Calculated properties

Q: What does r2SCAN+rVV10 give for one S atom on free-standing monolayer h-BN, four-atom hole around one N (that N and its three neighbours removed) (at the energetically deepest site) (remark: bonds of the sheet break open)?
A: The distance from the midplane of the sheet is 0.03 Å, the partial charge on S (Bader) is 1.39 e, the local magnetic moment of S (PAW sphere) is 0.33 μ_B, the nearest-neighbor distance from guest S to sheet N is 1.63 Å, the displacement of the most displaced sheet atom is 0.50 Å and the net spin magnetic moment μs is 4 μ_B.

Q: What does r2SCAN+rVV10 give for one Sb atom on free-standing monolayer 1H-MoTe2 with one Mo vacancy (where it lands) (remark: this method missed its lab check)?
A: The distance from the sheet's mid-plane is 2.88 Å.

Task: estimate the r2SCAN+rVV10 result for single In atom on suspended pristine single-layer h-BN, 6% biaxial tension applied (at the energy maximum along the penetration reaction coordinate).
Answer: distance from the sheet's mid-plane 0.60 Å, atoms-in-molecules (AIM) charge on In 1.10 e, Hirshfeld-partitioned spin magnetization on In 0.14 μ_B, total spin moment M_tot 1 μ_B, closest In–N distance 2.11 Å and closest In–B distance 2.14 Å

Q: What does r2SCAN+rVV10 give for one V atom on free-standing monolayer 1H-WSe2 with a vacancy of one W and all its six Se neighbours (where it lands) (remark: this method missed its lab check)?
A: The distance from the sheet's mid-plane is 0.03 Å.

Task: estimate the r2SCAN+rVV10 result for single N atom on free-standing graphene, divacancy with 4 rim C → O substitutions (at the landing position).
Answer: distance from the midplane of the sheet 1.43 Å, partial charge on N (Bader) -0.96 e, local magnetic moment of N (PAW sphere) 0.00 μ_B, nearest-neighbor distance from guest N to sheet C 1.39 Å, displacement of the most displaced sheet atom 0.54 Å and net spin magnetic moment μs 0.00 μ_B